First-principles data

When GaAu$_3$ (P6$_3$/mmc, #194) is calculated with r2SCAN, the calculated E$_g$ is 0.00 eV.
We ran r2SCAN on Ag$_2$Rb$_2$F$_5$ (P4/mmm, #123) and found that its calculated E$_g$ is 0.00 eV.